[r²SCAN+rVV10] amorphous Si2N2O with 1.7 NH2, 3.4 OH and 3.4 NH per nm², reaction NH2* + aniline → NHPh* + NH3 (surface group's replacement), A_cell = 1.18 nm² (remark: its edge-sharing tetrahedra may be unusually reactive; one patch of a glass that a learned potential made): final-state Si–N bond length (new bond) = 1.71 angstrom
[r²SCAN+rVV10] β-Si3N4(0001) terminated with 6.0 NH2 and 6.0 NH groups per nm², reaction N-H* + SiMe2(NMe2)2 → N-SiMe2(NMe2)* + HNMe2 (first ligand exchange), in-plane supercell area 1.50 nm²: bond distance of the new Si-N bond in the product state = 1.71 angstrom
[r²SCAN+rVV10] hydroxylated α-cristobalite SiO2(101) with 4.9 single silanols per nm², reaction O-SiCl3* + NH3 → O-SiCl2(NH2)* + HCl (co-reactant's ligand exchange; following O-H* + SiCl4 → O-SiCl3* + HCl; the grafted Si is bonded to one O of the surface), in-plane supercell area 1.63 nm²: bond distance of the new Si-N bond in the product state = 1.70 angstrom, bond distance of the new H-O bond in the product state = 0.98 angstrom
[r²SCAN+rVV10] H-terminated Si(100)-(2×1), one H per surface dimer atom, reaction Si-H* + HfCp(NMe2)3 → Si-NMe2* + HfH(C5H5)(NMe2)2 (HfCp(NMe2)3 = (cyclopentadienyl)tris(dimethylamido)hafnium), in-plane cell area 1.18 nm²: product-state length of the newly formed Si–N bond = 1.73 angstrom
[r²SCAN+rVV10] H-precovered AlN(0001), reaction site excepted, reaction SiH4(g) + NH2* → NH(SiH3)* + H2(g) (exchange with a surface group; the molecule's Si atom gives one of its own H atoms to the leaving group, and takes the surface's) at a surface Al atom, H-covered to 0.75 monolayer, next to an H-covered Al, 1.00 nm² periodic surface cell (remark: the surface rearranged as it relaxed): bond distance of the new Si-N bond in the product state = 1.69 angstrom, bond distance of the new Si-H bond in the product state = 1.47 angstrom